First-principles data

Q: What does r2SCAN meta-GGA give for the (321) surface of Mo3Ir (space group Pm-3n)?
A: The work function is 4.29 eV.

Q: What does r2SCAN meta-GGA give for the (131) CoGe2Th surface (space group Cmcm, No. 63) (no spin)?
A: The work function is 3.95 eV.

Task: estimate the DFT (PBEsol) result for the (010) surface of Mn4ScN5 (space group Immm).
Answer: work function 3.62 eV

Task: estimate the r2SCAN meta-GGA result for the (010) Ge5Pt3Sm2 surface (space group Ibam, No. 72).
Answer: work function 4.27 eV

Task: estimate the r²SCAN+D4 result for a (100)-oriented surface of ErCl2 (erbium dichloride) (space group F-43m, No. 216).
Answer: work function 2.45 eV

Task: estimate the DFT (PBEsol) result for the (10-11) GaHfPd2 surface (space group P6_3/mmc, No. 194).
Answer: work function 3.94 eV

Task: estimate the r²SCAN+rVV10 result for the (021) Pb6S5 surface (space group C2/m, No. 12).
Answer: work function 3.36 eV

Task: estimate the r²SCAN+rVV10 result for the (11-22) As3Mn3V2 surface (space group P6_3/mcm, No. 193).
Answer: work function 4.39 eV

Q: What does r2SCAN meta-GGA give for the (101) Al2FeIr surface (space group I4/mmm, No. 139)?
A: The work function is 4.24 eV.

Q: What does r2SCAN meta-GGA give for the (331) surface of HoPd2Pb (space group Fm-3m)?
A: The work function is 3.99 eV.

Q: What does r²SCAN+rVV10 give for the (11-20) AlB2-type thorium disilicide surface?
A: The work function is 3.77 eV.

Task: estimate the r2SCAN meta-GGA result for the (010) OSiTi3 surface (space group Cmcm, No. 63).
Answer: work function 3.76 eV

Q: What does r2SCAN meta-GGA give for the (311) surface of Mo2ReAl (space group Fm-3m)?
A: The work function is 4.34 eV.

Q: What does r2SCAN meta-GGA give for the (10-14) NOY2 surface (space group R-3m, No. 166)?
A: The work function is 2.56 eV.

Q: What does r2SCAN meta-GGA give for the (01-12) PdRhTe2 surface (space group P-3m1, No. 164)?
A: The work function is 4.78 eV.

Task: estimate the r2SCAN meta-GGA result for the (311) surface of Au2TiAl (space group Fm-3m).
Answer: work function 4.25 eV

Q: What does r2SCAN meta-GGA give for the (110) OsRuTi2 surface (space group Fm-3m, No. 225)?
A: The work function is 4.60 eV.

Task: estimate the r2SCAN meta-GGA result for the (10-11) Ba4Pd3Rh surface (space group P-3m1, No. 164).
Answer: work function 2.30 eV

Q: What does r2SCAN meta-GGA give for the (31-2) GeOs5Ti4 surface (space group C2/m, No. 12)?
A: The work function is 4.72 eV.

Q: What does vdW-DF-cx give for the (0001) Po2Sc surface (space group P-3m1, No. 164)?
A: The work function is 5.23 eV.

Q: What does r²SCAN+rVV10 give for the (0001) N2TeZr2 surface (space group P-3m1, No. 164)?
A: The work function is 5.20 eV.

Task: estimate the r2SCAN meta-GGA result for the (10-10) As2GeMn3 surface (space group P6_3/mmc, No. 194).
Answer: work function 4.86 eV

Task: estimate the r2SCAN meta-GGA result for the (401) Ag2Li4Mg2Na3SrTe8 surface (space group C2/m, No. 12).
Answer: work function 4.97 eV

Q: What does r2SCAN meta-GGA give for the (041) Ge3Ir5 surface (space group Pbam, No. 55)?
A: The work function is 5.02 eV.